DFT results

Cd1 Ga12 K4 P4 Sb6 (space group I-43m) / r2SCAN meta-GGA / G-modulus 34 GPa / Young modulus 84 GPa
cubic inverse perovskite Ca3GeO, (110)-oriented surface / r2SCAN+rVV10 / work function Φ 1.90 eV
Ag2 Li1 S3 Sb1 Se1 (space group Pmn2_1) / r2SCAN meta-GGA / static k value 9.0
Co3 Ni1 Si8 (space group Pm-3m) / r2SCAN meta-GGA / λ × mean-squared phonon energy from r2SCAN (SOC correction included, if any) 368 meV² / logarithmic average phonon frequency ω_log in r2SCAN, including any spin-orbit correction 28.7 meV